First-principles data

Compound; Symmetry; Case; Method; Remark; Isotropic hyperfine coupling constant of ¹⁷⁷Hf [MHz]; ¹⁷⁷Hf anisotropic hyperfine parameter b (A∥ = a + 2b) [MHz]
polar orthorhombic HfO2; Pca21, no. 29; F_O defect, charge 0, spin 1/2, on the O site with 3 Hf at a mean 2.10 Å, about C1 symmetry, nucleus: Hf with 7 O at 2.06 to 2.25 Å, 3.16 Å from the atom with the most spin; r2SCAN on HSE06 geometries; "hardly checked against measurements for such a metal; this charge is never the stable one; the electron may be partly the host's own; the orbital term is left out, and may be large; the isotropic part lacks core polarization"; -10.5; 7.11